First-principles data

[HISS] an O vacancy in amorphous InGaZnO4 of low density (5.24 g/cm³), 168-atom sample no. 7 (remark: a learned potential made the glass; not checked against measurements): CTL (+2/0) depth from the CBM, most stable site at each charge = 0.34 eV
[HSE06 (relaxed in HSE06)] amorphous gallium zinc oxide (1:2 Ga:Zn) with one O replaced by Cl, site: O, original coordination: 4 Zn (1.90, 1.92, 1.95, 2.04 Å) (remark: a learned potential made the glass; not checked against measurements; one site in one model; includes a lasting rearrangement of the glass): charge-state transition level (+/-) under the CBM = -0.41 eV